Calculated properties

According to r²SCAN+U, NiCr2ZrO6 (R-3) has a volume per atom of 10.6 Å^3/atom.
At the r²SCAN+U level, BaLa2MnO6 (F-43m) shows a volume per atom of 14.6 Å^3/atom.
According to r²SCAN+U, monoclinic Mg9V16O25 (C2/m, No. 12) has a volume per atom of 9.8 Å^3/atom.
At the r2SCAN level, tetragonal SrYPd2Bi3 (P4/nmm, No. 129) shows a volume per atom of 27.0 Å^3/atom.
At the r²SCAN+U level, Lu2Mn2O5 (P-3m1) shows a volume per atom of 12.7 Å^3/atom.
According to r2SCAN, cubic AcNiSb (F-43m, No. 216) has a volume per atom of 26.3 Å^3/atom.
At the r2SCAN level, orthorhombic PdSi3 (Cmcm, No. 63) shows a volume per atom of 18.3 Å^3/atom.
According to r2SCAN, triclinic Be2Ni5Mn4Al2Ge5O24 (P1, No. 1) has a volume per atom of 10.1 Å^3/atom.
According to r2SCAN, triclinic AgGaSiO5 (P1, No. 1) has a volume per atom of 13.8 Å^3/atom.
According to r²SCAN+rVV10, trigonal LaCu3Sb2 (P-3m1, No. 164) has a volume per atom of 20.0 Å^3/atom.
At the HSE06 level, triclinic Mo3O5 (P-1, No. 2) shows a volume per atom of 10.8 Å^3/atom.
According to r2SCAN, cubic ordered GaAs0.75P0.25 (P-43m, No. 215) has a volume per atom of 22.1 Å^3/atom.
According to r2SCAN, tetragonal Ti2FeIr (P4/mmm, No. 123) has a volume per atom of 14.1 Å^3/atom.
According to r2SCAN, TiCo2Be (R-3m) has a volume per atom of 11.4 Å^3/atom.
According to r2SCAN, monoclinic ordered Ba0.5Sr0.5I2 (P21/m, No. 11) has a volume per atom of 41.8 Å^3/atom.
According to r²SCAN+rVV10, tetragonal Mn2SiTe4 (P-4m2, No. 115) has a volume per atom of 29.6 Å^3/atom.
According to r2SCAN, trigonal In3Ti2N5 (P3, No. 143) has a volume per atom of 13.7 Å^3/atom.
According to r2SCAN, trigonal YNb3C3 (P-31m, No. 162) has a volume per atom of 13.8 Å^3/atom.
At the r2SCAN level, triclinic YSc4N5 (P-1, No. 2) shows a volume per atom of 12.1 Å^3/atom.
At the r²SCAN+rVV10 level, monoclinic BiGeSe4 (P21/c, No. 14) shows a volume per atom of 29.8 Å^3/atom.
According to r2SCAN, cubic Mg3IrO6 (Ia-3, No. 206) has a volume per atom of 10.7 Å^3/atom.
At the r2SCAN level, ZrMoN2 (P63/mmc) shows a volume per atom of 10.9 Å^3/atom.
According to r2SCAN, monoclinic VRu2B (P21/c, No. 14) has a volume per atom of 11.6 Å^3/atom.
At the r2SCAN level, BiGa2OF7 (Imm2) shows a volume per atom of 14.2 Å^3/atom.